Simulation summary

[transition-state theory on HSE06-D3(BJ)//r²SCAN+rVV10 with a ωB97M-V cluster correction] OH-functionalized amorphous SiO2 (4.1 groups/nm²), reaction (O)2Si(SiCl3)Cl* + H2O → (O)2Si(SiCl3)(OH)* + HCl (co-reactant's ligand exchange; following O-H* + Si2Cl6 → O-Si(SiCl3)Cl2* + HCl and then O-H* + O-Si(SiCl3)Cl2* → (O)2Si(SiCl3)Cl* + HCl; the grafted Si is bonded to two O of the surface; SiCl3 = trichlorosilyl), simulation box cross-sectional area: 1.45 nm2 (remark: r2SCAN+rVV10 missed its lab check on barriers; a higher saddle may lie on the way; one patch of a glass that a learned potential made): log10(k/s⁻¹) from the adsorbed state at 300 °C = 4.5, log10(k/s⁻¹) from the adsorbed state at 400 °C = 5.5
[transition-state theory on RPBE//r²SCAN+rVV10] Si(100)-(2×1), with one F on each dimer atom, etch step (*Si)2(*SiF)SiF → the surface without it + SiF2(g) (SiF2 leaving, with its neighbour's F; doped with As; As in place of a subsurface Si, two bonds from the site), 1.18 nm² cell (remark: r2SCAN+rVV10 missed its lab check on barriers; a state is metallic, and so sensitive to the k-mesh; for the first to leave a perfect terrace; for very heavy doping, and the dopant's effect is uncertain by about 0.1 eV; the saddle may be that of another motion): log₁₀ k at 25 °C (barrier crossing, k in s⁻¹) = -38.7, log₁₀ k at 250 °C (barrier crossing, k in s⁻¹) = -15.2, log₁₀ k at 600 °C (barrier crossing, k in s⁻¹) = -2.6
[transition-state theory on RPBE//r²SCAN+rVV10] (111) surface of germanium with every outermost atom terminated by a single hydrogen atom, etch step (*Ge)SiHF2 → *GeH + SiF2(g) (SiF2 leaving), simulation box with 1.25 nm² in-plane area (remark: r2SCAN+rVV10 missed its lab check on barriers): log₁₀ k at 25 °C (barrier crossing, k in s⁻¹) = -24.2, log₁₀ k at 250 °C (barrier crossing, k in s⁻¹) = -8.2, log₁₀ k at 600 °C (barrier crossing, k in s⁻¹) = 0.4
[transition-state theory on HSE06-D3(BJ)//r²SCAN+rVV10] Si(001)-(2×1):H, reaction Ga(CH3)3(g) + H* → Ga(CH3)2* + CH4(g) (exchange with a surface group; the two bonds swap partners) at a surface Ge atom next to Ge, simulation box cross-sectional area: 2.36 nm2 (remark: not checked against measurements): log10(k/s⁻¹) from the adsorbed state at 800 °C = 7.6, log10(k/s⁻¹) from the adsorbed state at 1000 °C = 8.3
[transition-state theory on r²SCAN+rVV10] bare monoclinic HfO2(-111), ligand transfer O* + GeF4 → O-GeF3* + F*, which hands F to a top Hf atom (originally bonded to 6 O), 1.31 nm² cell (remark: not checked against measurements; a higher saddle may lie on the way; the saddle covers only a later part of the step): log10(k/s⁻¹) from the adsorbed state at 150 °C = 12.0
[transition-state theory on r²SCAN+rVV10] β-Si3N4(0001) slab with 6.0 NH2 and 6.0 NH surface sites per nm², reaction N-SiH2Me* + NH3 → N-SiHMe(NH2)* + H2 (co-reactant's ligand exchange; following N-H* + SiH3Me → N-SiH2Me* + H2; the grafted Si is bonded to one NH of the surface), simulation box cross-sectional area: 1.50 nm2 (remark: this method missed its lab check on barriers): log10(k/s⁻¹) from the adsorbed state at 300 °C = -1.9, log10(k/s⁻¹) from the adsorbed state at 400 °C = 0.1